Calculated properties

1. cubic Ni-Cu compound NiCu [Pm-3m]: DFT (PBEsol) lattice parameter a 2.785 angstrom
2. orthorhombic magnesium zinc fluoride (MgZnF4) [Cmmm], (100) face, film thickness 16.8 Å: SevenNet-0 (machine-learned potential) surface energy γ 0.45 J m-2
3. monoclinic NaSbO2 (sodium metaantimonite) [C2/c], (001) face, film thickness 4.4 Å: TPSS E_vac − E_CBM 2.16 eV
4. rhombohedral antimony(III) iodide: HSE06 hybrid DFT (remark: doubtful: the step to a band edge, which was taken from another method's bands, may not hold here) calculated band gap 2.63 eV; vs measured: band gap = 2.3 eV